{"formula": "tetragonal Mg₃ZrIr₄", "sg": "P4/mmm, no. 123", "case": "platinum-for-iridium substitution, 1 in 16", "xc": "r²SCAN+SOC", "remark": "doubtful: it includes the strain energy of another functional's geometry", "substitution energy [eV]": -0.94}